DFT results

Compound & Space group & Functional & Result \\
\hline
Gd-Zr-Au-Ga compound GdZrAu2Ga2 & P-6m2 & r²SCAN & EFG tensor eigenvalue V_zz for Gd -10.8 ×10²¹ V/m²; η_Q(Gd) 0.00; Gd quadrupolar coupling constant C_Q (absolute value) 331 MHz; highest-frequency Gd NQR line 165 MHz; EFG tensor eigenvalue V_zz for Zr -1.68 ×10²¹ V/m²; η_Q(Zr) 0.00 \\
C14H32B2MnO18 & P-1 & r²SCAN+rVV10 & EFG tensor eigenvalue V_zz for Mn 2.40 ×10²¹ V/m²; η_Q(Mn) 0.90; Mn quadrupolar coupling constant C_Q (absolute value) 19.2 MHz; highest-frequency Mn NQR line 5.16 MHz; EFG tensor eigenvalue V_zz for B 3.07 ×10²¹ V/m²; η_Q(B) 0.48 \\
Tl3VCl6 & P21/c & r²SCAN+U+rVV10 & EFG tensor eigenvalue V_zz for V 7.25 ×10²¹ V/m²; η_Q(V) 0.31; V quadrupolar coupling constant C_Q (absolute value) 9.12 MHz; highest-frequency V NQR line 1.93 MHz \\
CaVP2O7 & P-1 & r²SCAN+U & EFG tensor eigenvalue V_zz for Ca 3.31 ×10²¹ V/m²; η_Q(Ca) 0.44; Ca quadrupolar coupling constant C_Q (absolute value) 3.27 MHz; highest-frequency Ca NQR line 0.686 MHz; EFG tensor eigenvalue V_zz for V -0.96 ×10²¹ V/m²; η_Q(V) 0.43 \\